DFT results

## F at the grain boundary of a Σ7 (321)[$\bar{1}$11] symmetric tilt bicrystal of bcc Mo, interstitial, 1.08 solute atoms per nm²
r²SCAN results
shortest F-Mo distance: 2.15 Å
Bader charge of the F solute: -0.82 e
expansion normal to the boundary, relative to the clean one: 0.09 Å